DFT results

* Cs2SnI2Br4 in I4/mmm: r2SCAN shear modulus G 6 GPa, elastic modulus 15 GPa
* TiMnSn4 in P4/nbm: r2SCAN shear modulus G 39.8 GPa, elastic modulus 99 GPa
* Sr2Ca2Bi2O in I4/mmm: r2SCAN shear modulus G 32.3 GPa, elastic modulus 78 GPa
* sudburyite (PdSb) in P63/mmc: r2SCAN shear modulus G 33 GPa, elastic modulus 91 GPa
* CuSeO3 in P4/nmm: r2SCAN+rVV10 shear modulus G 26 GPa, elastic modulus 68.5 GPa
* CsCuHfSe2S in Cmcm: r2SCAN shear modulus G 26 GPa, elastic modulus 64 GPa
* CaTi2O5 in Pmmn: r2SCAN shear modulus G 47 GPa, elastic modulus 117 GPa
* LaPtCd in P-62m: r2SCAN shear modulus G 28 GPa, elastic modulus 77 GPa